Calculated properties

Formula  Case  Functional  Lattice constant a [Å]  Unit-cell edge length c [Å]  Average of the 4 shortest interatomic distances from the doping site [Å]  Relative change in volume per atom [%]
chalcopyrite ZnGeAs<sub>2</sub>  S<sub>As</sub>, site fraction 1/16  PBE  5.762  11.35  2.485  0.208